We ran PBE on MoCoCu2 (Amm2) (+3% uniaxial strain along [100], other dimensions held) and found that its calculated bandgap is 0.00 eV.

In experiments on unstrained SiO2 (amorphous), the band gap is 8.8 eV (photoconductivity threshold taken as the gap). When SiO2 (No. 179) (uniaxial [0001] strain of +1.5%) is calculated with PBEsol, the calculated bandgap is 5.70 eV.

In the lab, WO3 (P21/c) shows a band gap of 2.8 eV (approximate). We ran GLLB-SC on WO3 (No. 129) and found that its calculated bandgap is 2.08 eV.

In the lab, unstrained VSi2 (P6222) shows a band gap of 0 eV (a metal, no gap). When hexagonal VSi2 (uniaxial ε_[11-20] = -4.5%, ε⊥ = 0) is calculated with r2SCAN, the calculated bandgap is 0.00 eV.